Crystal, System, Theory, Remark, Ti contribution to the conduction band minimum [%], Conduction band edge spin splitting (minority minus majority) [eV]
β-phase Ga2O3 (C2/m) at a doping level of 3.2×10²¹ cm⁻³ (Ti substituting for 8.33% of the Ga atoms), "periodic array of neutral dopants, site beside 6 O, at the undoped r2SCAN lattice, no spin-orbit coupling", HSE06 on r²SCAN geometries, not checked against measurements, 1.4, 0.005